GGA-PBEsol gives the (100) surface of NbW4Mo (space group Cmm2) (9.5 Å film) a work function φ of 4.2 eV.
HSE03 gives Hf4ZnN2S (space group P-6m2) a density of states within about 0.4 eV of the Fermi energy of 0.260 states/eV per atom.
GGA-PBEsol gives neutral Vac_Y (next to 2 As, 3 Bi and 1 Sb) in Y₆As₂SbBi₃ (space group P1̄, #2) (36-atom cell, from the pure elements) a ΔE_f of 4.5 eV.
r2SCAN+rVV10 gives Ru_Ir in ZrIrP (space group P31m, #157) (1 in 9) (remark: doubtful: it includes the strain energy of another functional's geometry) a substitution energy E_sub of -0.2 eV.